First-principles data

crystal & space group & case & functional & largest on-site spin moment [μ_B] \\
\hline
FeCoGeSi & P2$_1$ & - & DFT-PBE & 0.779 \\
CuFeV$_4$O$_{12}$ & P$\bar{1}$ & +1% uniaxial deformation along [100] & DFT (r2SCAN) & 3.727 \\
pyroxene-type FeGeO$_3$ & - & - & PBE+U & 3.750 \\
PrSmO$_3$ & P2/m & - & hybrid DFT (HSE06) & 4.891 \\